Simulation summary

With MACE-MPA-0 (machine-learned potential), we obtain for a V_C⁰ center (site 4 of 4) in ordered Ge0.25Si0.75C (space group P3m1, #156) (32 atoms per supercell, pure elements as reference) a defect formation energy of 3.2 eV.

With DFT-PBEsol, we obtain for a neutral O vacancy (site 2 of 3) in CoV2O6 (space group C2/m) (27-atom cell, from the pure elements) a defect formation energy of 4.0 eV.

Calculations on a v_B⁰ center (site 1 of 2) in Ta3V3B4 (space group P2/m, #10) (30 atoms per supercell, pure elements as reference) with PET-OMAD-S (machine-learned potential) yield a defect formation energy of 2.7 eV.

With DFT-PBEsol, we obtain for a neutral Si vacancy (site 2 of 5) in Ti8Si7Ge (space group P2/m) (32-atom cell, from the pure elements) a defect formation energy of 2.1 eV.